Simulation summary

## Si, S_{Si}–N_{i} pair, charge 0, spin 1/2, about Cs symmetry, nucleus: S with 3 Si at 2.30 to 2.34 Å, part of the defect, 2.34 Å from the atom with the most spin
HSE06 hybrid DFT results
remark: the cell is far too small for this state
³³S quadrupolar coupling constant CQ: 26.2 MHz
ηQ: 0.01
local spin population from Voronoi analysis: 0.041 electrons
net s-electron spin within the atom's projector augmented-wave sphere: 0.027 electrons
site-projected net spin of p character (PAW sphere): -0.002 electrons
d-orbital spin population in the atom's PAW sphere: 0.003 electrons